Simulation summary

a-SiO2 surface, OH coverage 4.1 nm⁻², reaction O-H* + O-Ni(C5H5)* → (O)2Ni* + CpH (later ligand exchange; following O-H* + NiCp2 → O-Ni(C5H5)* + CpH; the grafted Ni is bonded to one O and one OH of the surface), 1.45 nm² surface cell; transition-state theory on rev-vdW-DF2//r2SCAN+rVV10 (remark: r2SCAN+rVV10 missed its lab check on barriers; a higher saddle may lie on the way; a lower path may exist; one patch of a glass that a learned potential made; the products lie above the transition state); log10 of the rate constant of crossing the barrier in s⁻¹ (100 °C) -2.9; log10 of the rate constant of crossing the barrier in s⁻¹ (200 °C) 0.4; log10 of the rate constant of crossing the barrier in s⁻¹ (300 °C) 2.6; log10 of the rate constant of crossing the barrier in s⁻¹ (400 °C) 4.1
β-Si3N4(0001) terminated with 6.0 NH2 and 6.0 NH groups per nm², reaction N-H* + Zr(MeCp)2Me(OMe) → N-Zr(MeCp)2(OMe)* + CH4 (first ligand exchange), 1.50 nm² supercell; transition-state theory on HSE06-D3(BJ)//r2SCAN+rVV10 with a ωB97M-V cluster correction (remark: r2SCAN+rVV10 missed its lab check on barriers); log10 of the rate constant of crossing the barrier in s⁻¹ (from the adsorbed state, 100 °C) -11.4; log10 of the rate constant of crossing the barrier in s⁻¹ (from the adsorbed state, 200 °C) -6.4; log10 of the rate constant of crossing the barrier in s⁻¹ (from the adsorbed state, 300 °C) -3.1; log10 of the rate constant of crossing the barrier in s⁻¹ (from the adsorbed state, 400 °C) -0.8
H-terminated Ge(111) (one H per surface Ge atom), etch step (*Ge)GeHCl2 → *GeH + GeCl2(g) (GeCl2 leaving), 1.25 nm² surface cell; transition-state theory on HSE06-D3(BJ)//r2SCAN+rVV10 with a CCSD(T) cluster correction (remark: r2SCAN+rVV10 missed its lab check on barriers); log10 of the rate constant of crossing the barrier in s⁻¹ (25 °C) -17.4; log10 of the rate constant of crossing the barrier in s⁻¹ (250 °C) -4.4; log10 of the rate constant of crossing the barrier in s⁻¹ (600 °C) 2.5
Si(001)-(2×1) with all other surface sites capped by H, reaction GeH3SiH3(g) → GeH2SiH3* + H* (dissociative adsorption) at neighbouring atoms of two dimers in one row (bare Si and bare Si), 2.36 nm² surface cell; transition-state theory on rev-vdW-DF2//r2SCAN+rVV10 (remark: r2SCAN+rVV10 missed its lab check on barriers); log10 of the rate constant of crossing the barrier in s⁻¹ (from the adsorbed state, 1000 °C) 12.2